DFT results

rev-vdW-DF2 run on H loss from cyclo[C(CH3)CH2CH2CH2CH2]* to the surface, giving cyclo[C(CH3)CH2CH2CH2CH]* + H*, on Ru(0001) finished: C-H bond length in the transition state (breaking bond) = 1.46 angstrom, magnitude of the TS imaginary frequency with the slab atoms held fixed = 660 cm^-1, net charge on the adsorbate at the saddle point (Bader partitioning) = -0.15 e, ZPE(TS) − ZPE(reactant state) = -0.10 eV
rev-vdW-DF2 run on elementary step CH2CH* + * → CH2C* + H* on Rh(111) finished: C-H bond length in the transition state (breaking bond) = 1.48 angstrom, magnitude of the TS imaginary frequency with the slab atoms held fixed = 676 cm^-1, net charge on the adsorbate at the saddle point (Bader partitioning) = -0.25 e, ZPE(TS) − ZPE(reactant state) = -0.09 eV
rev-vdW-DF2 run on elementary step (CH3)3CNH2* + * → CH3C(CH2)(CH3)NH2* + H* on Mo(110) finished: C-H bond length in the transition state (breaking bond) = 1.54 angstrom, magnitude of the TS imaginary frequency with the slab atoms held fixed = 1059 cm^-1, net charge on the adsorbate at the saddle point (Bader partitioning) = -0.35 e, ZPE(TS) − ZPE(reactant state) = -0.17 eV
rev-vdW-DF2 run on decomposition of surface-bound CH3C(O)O to surface-bound CH2C(O)O and H on Ir(111) with 9.7 coadsorbed O atoms per nm², surface cell area 1.03 nm² (remark: the barrier may be too high, as the path starts above the reactants' lowest state; the layer rearranges into a higher form than its reference, and a lower one may exist; the search may have missed a lower arrangement of the layer) finished: C-H bond length in the transition state (breaking bond) = 2.17 angstrom, magnitude of the TS imaginary frequency with the slab atoms held fixed = 83 cm^-1, net charge on the adsorbate at the saddle point (Bader partitioning) = -0.60 e, ZPE(TS) − ZPE(reactant state) = -0.15 eV